Within r²SCAN, an O atom (bonded to 1 Ga and 2 Zn; 3.84 Å from the defect) at interstitial H (charge -1; as a hydroxyl; nearest metals Zn at 2.5 Å, Ga at 2.5 Å, In at 2.6 Å, In at 2.7 Å and Zn at 3.0 Å) in underdense amorphous InGaZnO4 of density 5.24 g/cm³ (remark: such values missed their lab check; a learned potential made the glass; metals trap two of the electrons, and in HSE06 such forms are almost never as stable as charge +1; includes a lasting rearrangement of the glass) is found to have an electric quadrupole coupling constant C_Q of the O-17 nucleus of 4.96 MHz and an EFG asymmetry parameter η of 0.40.